According to r2SCAN, a (112̄0)-oriented surface of rhombohedral ordered Mg₀.₅Zn₀.₅Te₀.₅Se₀.₅ (R3m) (remark: on (11−20), next to Te and Zn) has a kinetic barrier to dissociation of surface-bound H₂ with the r2SCAN meta-GGA of 1.39 eV, an energy barrier for dissociating gaseous H₂ on the surface (r²SCAN) of 1.277 eV, a H₂ dissociated-state energy with the fragments next to each other (r2SCAN meta-GGA) of 1.17 eV and a transition-state (TS) energy for H₂ splitting at the r2SCAN level of 1.28 eV.

At the r2SCAN level, a (221)-oriented surface of cubic PaOs (Pm3̄m) (remark: perhaps lowered by a distortion) shows an E_surf of 1.08 J/m².

According to r²SCAN+U, tetragonal Li₉V₂₁O₄₀ (I4̄) has a theoretical bandgap of 0.41 eV.

At the GW (G0W0@r²SCAN) level, thortveitite-type In₂Ge₂O₇ (start: r²SCAN) shows a theoretical bandgap of 4.57 eV. In experiments on In2Ge2O7 (C2/m), the band gap is 4.43 eV.